Calculated properties

Compound	Space group	System	experiment	Theory	Remark	Result
BaTiAs2O8	P-3	-	-	TASK	-	onset of strong absorption (10 per μm) 4.247 eV; reflectance at 589 nm 9.628 %; refractive index at 589 nm 1.900; extinction coefficient at 589 nm 0.000; refractive index at 193 nm 2.011; extinction coefficient at 193 nm 0.478
AgCo2SbTe4	I-42m	-	-	DFT-PBEsol	doubtful: two programs disagree under PBEsol	energy of formation 0.13 eV/atom
TaS2	R-3m	+2.25% shear strain between [11-20] and [0001]	-	MN12-L	-	density of states within about 0.2 eV of the Fermi level 0.495 states/eV per atom; mean Fermi velocity 5.358 10⁵ m/s
Nb8Tl	I4/mmm	-	-	DFT-PBEsol	-	elastic constant C33 258.0 GPa; elastic constant C44 54.61 GPa; Poisson's ratio (Hill average) 0.393
HfSnPtTe6	P3m1	1.5 GPa	-	TM	-	density of states within about 0.2 eV of the Fermi level 0.341 states/eV per atom
Ni2AuAgPb4	P2/m	-	-	DFT-PBEsol	-	volume 21.2 Å³/atom
Au2InSn	P4/mmm	-	-	DFT (LDA)	-	density of states within about 0.2 eV of the Fermi level 0.398 states/eV per atom
La2Mo4O15	P21/c	-	-	DFT-PBEsol	without LO-TO splitting	top optical phonon 986 cm-1
CS2	R-3c	-	-	MACE-MPA-0+D3(BJ) (machine-learned potential)	doubtful: it relaxed to a cell whose proportions differ from the given one's by over 8%	volume 26.1 Å³/atom
CFN	Imm2	at 3 GPa	-	HSE06+D3	-	theoretical smallest direct gap 7.652 eV; hole mass (harmonic mean over directions) 2.560 m_e
AlRu7	Fm-3m	-	-	DFT-PBEsol	-	theoretical band gap 0.00 eV
MgSc2Fe	P4/mmm	ε_biax = +2% in the (001) plane	-	HSE12	-	mean in-plane stress, positive in tension 3.204 GPa
C20H14N2	P-1	1 GPa	-	DFT (LDA)	-	hole mass (harmonic mean over directions) 2.840 m_e
MoCo7	P-6m2	-	-	HSEsol	-	density of states within about 0.2 eV of the Fermi level 0.398 states/eV per atom; spin polarisation near the Fermi level -3.35 %; largest spin moment on one atom 2.066 μB
SnGeSSe3	P3m1	ε_biax = +1.6% in the (0001) plane	-	r²SCAN+D3(BJ)	-	theoretical band gap 0.32 eV
TiRuAl5	P4/mmm	ε_biax = -3% in the (001) plane	-	PET-OMAD-S (machine-learned potential)	-	volume 15.3 Å³/atom
HfSnSSe3	-	sheet, on the lattice of TiSnSSe3	-	DFT-r2SCAN	-	work function 6.05 eV
PbSiGe2	Pmm2	-1.5% biaxial strain in the (001) plane	-	DFT-r2SCAN	-	longest distance from Si to its first shell of neighbours 2.639 Å; strain normal to the (001) plane 1.263 %
Sc2In2Al3N7	Cm	-	-	DFT-PBEsol	-	energy of formation -1.01 eV/atom
Cs2SnCl5Br	I4mm	on the lattice of Cs2GeCl5Br	-	r²SCAN+D3(BJ)	doubtful	hole mass (harmonic mean over directions) 1.352 m_e
C3H9ClSi	P21/m	ε_biax = +3% in the (100) plane	-	HSE06+D3	doubtful	hole mass (harmonic mean over directions) 2.496 m_e
CdIn2SiO6	R3	under uniaxial strain of +4.5% in the [0001] direction	-	DFT-r2SCAN	-	lattice constant a 5.361 Å; lattice constant c 27.66 Å; density 6.743 g/cm³; mean distance to the nearest neighbour 1.921 Å; shortest distance from In to its first shell of neighbours 2.065 Å; longest distance from In to its first shell of neighbours 2.339 Å
MgNiO2	Pmmm	-	-	HLE16	-	net moment 0.00 μB/atom
AuCl3	P21/c	-	formation enthalpy = -117.6 kJ/mol (298.15 K)	PBEsol+D3	doubtful: it includes the strain energy of another functional's geometry	energy of formation -0.30 eV/atom